First-principles data

LAK on r2SCAN geometries run on amorphous In-Ga oxide (In:Ga = 1:5), Ga atom (bonded to 4 O; 2.80 Å from the defect) at an O vacancy holding two H (charge +2; as one H on metal and a hydroxyl; the missing O was bonded to 3 Ga; nearest metals Ga at 2.0 Å, Ga at 2.2 Å, Ga at 2.6 Å, Ga at 3.2 Å and Ga at 3.4 Å) (remark: such values missed their lab check; a learned potential made the glass) finished: nuclear quadrupole coupling constant C_Q of ⁷¹Ga = 10.2 MHz
DFT-r2SCAN run on amorphous In-Ga-Zn oxide (In:Ga:Zn = 1:3:6), Ga atom (bonded to 4 O; 3.72 Å from the defect) at an O vacancy holding two H (charge 0; as two H on metals; the missing O was bonded to 1 In, 1 Ga and 1 Zn; nearest metals Ga at 2.2 Å, Zn at 2.2 Å, In at 2.3 Å, Zn at 3.3 Å and Zn at 3.5 Å) (remark: such values missed their lab check; a learned potential made the glass) finished: nuclear quadrupole coupling constant C_Q of ⁷¹Ga = -17.3 MHz, electric-field-gradient (EFG) asymmetry η = 0.68
DFT-r2SCAN run on amorphous In-Ga oxide (In:Ga = 2:1), Ga atom (bonded to 4 O; to 5 O without the defect; 2.19 Å from the defect) at an O vacancy (charge 0; the missing O was bonded to 3 In and 1 Ga; nearest metals In at 1.7 Å, In at 2.0 Å, Ga at 2.2 Å, In at 2.7 Å and Ga at 3.3 Å) (remark: such values missed their lab check; a learned potential made the glass; includes a lasting rearrangement of the glass; the sign means little, as η is near 1) finished: nuclear quadrupole coupling constant C_Q of ⁷¹Ga = 10.8 MHz, electric-field-gradient (EFG) asymmetry η = 0.98
LAK on r2SCAN geometries run on amorphous oxide with a metal composition of In:Ga:Zn = 1:3:2, Ga atom (bonded to 4 O; 2.39 Å from the defect) at an O vacancy holding two H (charge +2; as one H on metal and a hydroxyl; the missing O was bonded to 2 Ga and 1 Zn; nearest metals Ga at 1.9 Å, Ga at 2.0 Å, Zn at 2.9 Å, Ga at 3.3 Å and Ga at 3.3 Å) (remark: such values missed their lab check; a learned potential made the glass) finished: nuclear quadrupole coupling constant C_Q of ⁷¹Ga = 15.1 MHz